First-principles data

Y$_2$IrNi$_3$ [R$\bar{3}$m, no. 166], Au-on-Ir substitution (Au$_{Ir}$), site fraction 1/4 by optB88-vdW (remark: doubtful: it includes the strain energy of another functional's geometry) => substitutional energy 0.42 eV
SrAuAs [P$\bar{6}$m2, no. 187], Hg-on-Au substitution (Hg$_{Au}$) (site 2 of 2), site fraction 1/12 by r2SCAN+SOC (remark: doubtful: it includes the strain energy of another functional's geometry) => substitutional energy 0.97 eV